{"compound": "Bi2SeO6", "space_group": "Ccce", "method": "LDA", "remark": "doubtful: it includes the strain energy of another functional's geometry", "ΔH_f [eV per atom]": -1.35}
{"compound": "RuPdSi2", "space_group": "Fm-3m", "method": "PBEsol", "ΔH_f [eV per atom]": -0.35}
{"compound": "Hg2Ag3", "space_group": "No. 12", "method": "r2SCAN", "ΔH_f [eV per atom]": 0.03}
{"compound": "Sc2MoAl2Ga", "space_group": "C2/m", "method": "optB86b-vdW", "remark": "doubtful: it includes the strain energy of another functional's geometry", "ΔH_f [eV per atom]": -0.44}